## Cu3O2F2 (P2_1/c, monoclinic)
r²SCAN results
shear modulus: 34 GPa
Young's modulus: 90 GPa

## Co9Si4B2 (I-42m, tetragonal)
r²SCAN results
shear modulus: 121 GPa
Young's modulus: 311 GPa

## Sc3Zn3N (Fd-3m)
r2SCAN+rVV10 results
shear modulus: 87 GPa
Young's modulus: 208 GPa

## LaAgI4O12 (Cc, monoclinic)
r2SCAN+rVV10 results
shear modulus: 21 GPa
Young's modulus: 55 GPa

## BaErAgS3 (C2/m)
r²SCAN results
shear modulus: 31 GPa
Young's modulus: 79 GPa

## GdH2Cl (R-3m, rhombohedral)
r2SCAN+rVV10 results
shear modulus: 26 GPa
Young's modulus: 64 GPa

## MnTa2O6 (P42/mnm)
r²SCAN results
shear modulus: 90 GPa
Young's modulus: 233 GPa

## Al5MgSc2 (P4/mmm, tetragonal)
r²SCAN results
shear modulus: 73 GPa
Young's modulus: 169 GPa

## C40 tantalum digermanide
PBEsol results
shear modulus: 115 GPa
Young's modulus: 281 GPa

## NiRhSn4 (P4/mmm)
r²SCAN results
shear modulus: 38 GPa
Young's modulus: 102 GPa

## Ga2Sr3O6 (R-3c, rhombohedral)
r²SCAN results
shear modulus: 53 GPa
Young's modulus: 139 GPa

## V3Sc2O8 (C2/m, monoclinic)
r²SCAN results
shear modulus: 77 GPa
Young's modulus: 203 GPa